Computed values

gas-phase dissociative ionization e⁻ + As(vinyl) → As + C2H3⁺ + 2 e⁻ / PBE0-D3(BJ)//ωB97X-D3(BJ) (remark: not checked against measurements) / thermochemical threshold energy at 0 K 11.62 eV